[HSE06+D3(BJ)] ScOI [Pmmn]: effective mass of electrons = 1.31 m_e
[AK13] C₂₂H₁₂N₂O₂S [P1̄], under an applied pressure of 0.5 GPa (remark: doubtful): effective mass of electrons = 7.57 m_e
[DFT-HSE06] RbB₃S₅ [P1]: effective mass of electrons = 1.11 m_e
[optB86b-vdW] NaAlSe₂ [I4̄2d]: effective mass of electrons = 0.23 m_e
[r²SCAN+D3(BJ)] titanium dichloride [Fmm2], biaxial ε∥ = +1%, (010) plane (remark: doubtful): effective mass of electrons = 1.25 m_e
[DFT-r2SCAN] Na₅AgAs₂S₈ [Pm] (remark: doubtful): effective mass of electrons = 0.46 m_e
[DFT (LDA)] BiInF6 [R-3]: effective mass of electrons = 0.65 m_e
[DFT-r2SCAN] Ca₃Hf₂S₇ [I4/mmm]: effective mass of electrons = 0.27 m_e
[DFT-r2SCAN] ScBiS₃ [R3c]: effective mass of electrons = 0.74 m_e
[rVV10] C₂₀H₁₄N₄ [P1̄], under an applied pressure of 1.5 GPa (remark: doubtful): effective mass of electrons = 1.70 m_e
[r²SCAN+D3(BJ)] C₆H₃F₃ [C2/c], under an applied pressure of 1.5 GPa: effective mass of electrons = 2.70 m_e
[DFT-r2SCAN] Ba₂SrTi₃O₉ [Amm2], biaxial ε∥ = -1.5%, (010) plane: effective mass of electrons = 0.68 m_e
[BEEF-vdW] Al₇P₆Sb [Cm], under uniaxial strain of +0.75% in the [010] direction: effective mass of electrons = 0.35 m_e
[GLLB-SC] SrPdBr₆ [R3̄]: effective mass of electrons = 2.28 m_e
[SCAN+rVV10] Ag₃HfF₇ [Cm]: effective mass of electrons = 0.66 m_e
[DFT-r2SCAN] coesite (silica), (100)-plane biaxial strain: +2%, cell clamped out of plane: effective mass of electrons = 0.47 m_e [expt.: SiO2 (amorphous): electron mass = 0.5 m_e (film, tunnelling effective mass, thermally grown thin oxide, Fowler-Nordheim tunnelling)]
[DFT-r2SCAN] Ba4Cu4TeSSe4 [P-1]: effective mass of electrons = 0.30 m_e
[DFT-PBEsol] CuAuAl2Se4 [I-4], at 2 GPa: effective mass of electrons = 0.09 m_e
[rVV10] C3H6N8 [P-1], at 3 GPa: effective mass of electrons = 4.25 m_e
[r²SCAN+D3(BJ)] C₅H₈NO₃PS [P2₁/c], under an applied pressure of 3 GPa (remark: doubtful): effective mass of electrons = 6.16 m_e
[DFT-PBEsol] K₅CuO₂Te [P4/mmm]: effective mass of electrons = 0.57 m_e
[vdW-DF2] RbKNaP [P6₃mc] (remark: doubtful: the gap is so narrow that the bands may be inverted): effective mass of electrons = 0.11 m_e
[DFT (LDA)] Mg₃Cd₂Zn₃Se₈ [Cm], under an applied pressure of 12 GPa: effective mass of electrons = 0.13 m_e
[AK13] CsY2F7 [Cmmm]: effective mass of electrons = 2.54 m_e
[DFT-PBEsol] Ba₄Zr₃O₁₀ [I4/mmm], under an applied pressure of 12 GPa: effective mass of electrons = 0.48 m_e
[vdW-DF-C09] LiNGeO [R3̄]: effective mass of electrons = 0.78 m_e
[DFT-r2SCAN] MgPb₃Se₂Te₂ [R3m]: effective mass of electrons = 0.23 m_e
[DFT-r2SCAN] SrPb₂SnTe₄ [P4/mmm], +2.25% shear deformation between [110] and [001]: effective mass of electrons = 0.16 m_e
[r²SCAN+D3(BJ)] magnesium metagermanate [P2₁/m], under an applied pressure of 4 GPa: effective mass of electrons = 0.38 m_e
[DFT (LDA)] C51H33Cl3O4S4 [P1], at 2 GPa: effective mass of electrons = 4.64 m_e
[DFT (LDA)] InAl₅Sb₆ [Pm], (001)-plane biaxial strain: +1%, cell clamped out of plane (remark: doubtful: the result may have an error that comes from the set-up or the analysis): effective mass of electrons = 0.15 m_e
[DFT (LDA)] Mg₂Al₂Se₅ [P3̄m1], under an applied pressure of 2 GPa: effective mass of electrons = 0.18 m_e